one additional H atom incorporated in an amorphous Ti35Si22N43 matrix, strongest binding site in one cell, Ti neighbor distances 1.84/1.84/1.93 Å | r²SCAN (remark: a learned potential made the glass) | ω_min of the three H vibrational modes in the frozen-host approximation: 809 1/cm | partial-Hessian vibrational frequency (only the H atom displaced, middle of three modes): 1274 1/cm | hydrogen vibrational wavenumber in the fixed host (highest of three modes): 1536 1/cm
4H-SiC (P63mc), vacancy–nitrogen complex (VSi–NC), 4H polytype, charge -1, spin 1, on the hexagonal site of C and the quasi-cubic site of Si, about Cs symmetry, nucleus: Si with 4 C at 1.82 to 1.90 Å, 1.82 Å from the atom with the most spin, mean of 2 alike, the higher in isotropic coupling's size of 2 such | DD-PBE0 on HSE06 geometries (remark: the isotropic part lacks core polarization) | ²⁹Si Fermi contact term: 13.2 MHz | axial spin-dipolar term b of the ²⁹Si A-tensor (A∥ = a_iso + 2b): -0.33 MHz
EI fragmentation BCl2(OH2) + e⁻ → [H2O]⁺ + BCl2 + 2e⁻ (gas phase) | CCSD(T)//ωB97X-D3(BJ) (remark: not checked against measurements) | thermochemical threshold at 0 K: 12.84 eV
the gas-phase dissociative ionization e⁻ + MoF3Cl2 → MoF2Cl2 + F⁺ + 2 e⁻ | ωB97M-V//ωB97X-D3(BJ) (remark: not checked against measurements) | thermochemical threshold at 0 K: 21.02 eV
water-induced splitting of the Si–N linkage of Si(NH2)2F-NHSiH3 (a molecular model of silicon nitride) in aqueous media, no further explicit waters, etchant at 1 mol/L, associative path | ωB97M-V/SMD//B3LYP-D4 (remark: this method missed its lab check) | relative electronic energy of the product complex (separated reactants set to zero): -52.3 kJ/mol
freestanding (100)-oriented monoclinic ZrO2 (P21/c) thin film with a thickness of 6 cation layers, clean surface, 1×2 supercell | one-shot HSE06 on r2SCAN+rVV10 orbitals and geometries (remark: not checked against measurements; the k-mesh can miss a band edge) | electron affinity measured from the bulk EC to the mean of the two surface vacuum levels: 3.20 eV
two-atom system of uncharged He and Re in free space, lowest-lying electronic state obtained | scalar-relativistic r2SCAN | ε_HOMO(R = 0.35 Å): -4.93 eV | ε_HOMO(R = 0.4 Å): -4.84 eV | ε_HOMO(R = 0.45 Å): -4.75 eV | ε_HOMO(R = 0.5 Å): -6.00 eV | ε_HOMO(R = 0.6 Å): -6.00 eV | ε_HOMO(R = 0.7 Å): -5.87 eV
O-site F in amorphous Ga-Zn mixed oxide ([Ga]:[Zn] = 1:2), EF at CBM, vs. ½F2 and ½O2, original O-site coordination: 1 Ga (1.82 Å) + 2 Zn (1.92, 1.99 Å) | HISS (remark: a learned potential made the glass; not checked against measurements; one site in one model) | defect formation energy E^f[X^q] for q = +1: -0.24 eV